DFT results

compound, system, method, remark, activation energy with respect to the adsorbed reactant [eV], apparent barrier referenced to separated reactants [eV], energy barrier of the reverse step [eV], "Ea,overall (largest energy increase from any state to a later one) [eV]"
clean GaAs(110) surface, "reaction Ga(CH3)3(g) → Ga(CH3)2* + CH3* (dissociative adsorption; Ga(CH3)2 goes to the Bi atom and CH3 to the Ga atom) at two bonded surface atoms (bare Ga and bare Bi), cell cross-section 1.35 nm² parallel to the surface", r2SCAN+rVV10, this method missed its lab check on barriers; a barrierless path may exist, 0.19, -0.41, 0.70, 0.19